formula, symmetry, system, functional, remark, formation energy [eV/atom], expt.
InGa2Sb3As6, P3m1, -, rev-vdW-DF2, -, 0.03, -
orthorhombic Cs2CdSnTeSe3, #36, -, r2SCAN+D3(BJ)-ATM, doubtful: it includes the strain energy of another functional's geometry, -0.96, -
HfTiMoPd, P4mm, -, mBEEF, -, -0.50, -
tetragonal Pt5PdZn4, #123, -, RPA@PBEsol, doubtful: it includes the strain energy of another functional's geometry, -0.50, -
SrAgAs, P63/mmc, -, DFT (r2SCAN), -, -0.93, -
Ti2Si2CrC5, P3m1, -, PET-OMat-S (machine-learned potential), -, 0.02, -
monoclinic Zn2HgP6F6, #12, -, DFT-LDA, doubtful: it includes the strain energy of another functional's geometry, -1.25, -
YScTa2O8, I-4, -, hybrid DFT (HSE06), -, -3.35, -
trigonal Ti3Rh2Cu, #164, -, RPA@r2SCAN, -, -0.53, -
rhombohedral Sc4Ag2LiAl, #166, -, DFT (PBEsol), -, -0.23, -
tetragonal RhNi2Sn, #123, -, RPA@r2SCAN, doubtful: it includes the strain energy of another functional's geometry, -0.27, -
trigonal MoInO4, #164, -, mBEEF, doubtful: it includes the strain energy of another functional's geometry, -2.00, -
orthorhombic Sc3HfCo4, #47, -, DFT (r2SCAN), doubtful: it includes the strain energy of another functional's geometry, -0.37, -
orthorhombic PtPdHgIn, #47, -, hybrid DFT (HSE06), doubtful: it includes the strain energy of another functional's geometry, -0.45, -
orthorhombic BaNi2Ga5, #71, -, vdW-DF-cx, -, -0.46, -
La2CoIr3B4C2, P42/mcm, -, DFT (PBEsol), -, -0.53, -
Al2BiO5, C2/c, -, DFT (r2SCAN), -, -2.35, -
orthorhombic Hf2SiNi4Ge4, #71, -, DFT (r2SCAN), -, -0.35, -
trigonal LiCrTe2, #164, -, WC, -, -0.51, -
Ga2AlB2P5, R3m, R3m order with 36% unlike pairs, DFT (r2SCAN), -, -0.30, -
hexagonal Ni3C, #182, -, DFT (r2SCAN), -, 0.05, Ni3C (R-3c): formation enthalpy 38.5 kJ/mol (298 K)
tetragonal Mo4Fe, #87, -, BLYP, doubtful: it includes the strain energy of another functional's geometry, 0.12, -
orthorhombic Mg4RhAu, #65, -, RPA@r2SCAN, -, -0.37, -
orthorhombic Ca2Ti2S3O3, #42, -, DFT-LDA, doubtful: it includes the strain energy of another functional's geometry, -2.70, -